DFT results

* NiMn$_4$N$_5$ (I4/m, No. 87): r²SCAN computed band gap 0.00 eV
* LaGa6 (P4/mmm): r²SCAN magnetic moment 0.00 μB per atom
* CuBe$_2$BS$_4$ (I-42m, No. 121): r2SCAN+rVV10 formation energy -0.85 eV per atom
* bismuth chloride (R-3c, No. 167): r²SCAN formation energy -1.14 eV per atom; vs experiment: BiCl3 (phase not stated): formation enthalpy -379.1 kJ/mol, or -0.9823 eV/atom (298 K)
* Mo$_2$O$_3$N (P2$_1$, No. 4): r²SCAN shear modulus 113 GPa, Young's modulus 297 GPa
* ordered Cs$_{0.5}$Rb$_{0.5}$Bi (P2$_1$/c, No. 14): r²SCAN density 5.44 g/cm³, energy above competing phases -1 meV/atom, cohesive energy 2.01 eV/atom
* 4H-aluminum nitride: HSE06 volume 10.4 Å³ per atom
* Ni3Ga2SbO8 (R-3m): r²SCAN density 6.20 g/cm³, energy above competing phases 106 meV/atom, cohesive energy 4.70 eV/atom, states at Fermi level 0.13 per eV per atom